1. Sn3CGe2 (No. 156): r²SCAN+SOC (remark: doubtful) D(E) averaged from about 0.2 eV below to about 0.2 eV above EF 0.094 states/eV per atom